RuF3* on Al/Ru-terminated RuAl(110) / rev-vdW-DF2 / shortest adsorbate-surface Ru-Ru bond length 2.39 Å / d_min(Ru–Al), adsorbate Ru to surface Al 2.82 Å / d_min(F–Al), adsorbate F to surface Al 1.82 Å / max. Ru-F bond length (adsorbate) 2.07 Å
Ru(dmpd)2 adsorbed on Ru(10-15) precovered with 5.9 NH per nm², 1.69 nm² cell, dmpd: 2,4-dimethylpentadienyl / rev-vdW-DF2 (remark: the layer rearranges into a higher form than its reference, and a lower one may exist; the search may have missed a lower arrangement of the layer) / shortest adsorbate-surface Ru-Ru bond length 2.65 Å / d_min(C–Ru), adsorbate C to surface Ru 2.15 Å / d_min(H–Ru), adsorbate H to surface Ru 1.94 Å / max. Ru-C bond length (adsorbate) 2.38 Å / longest carbon-carbon bond length in the adsorbate 1.53 Å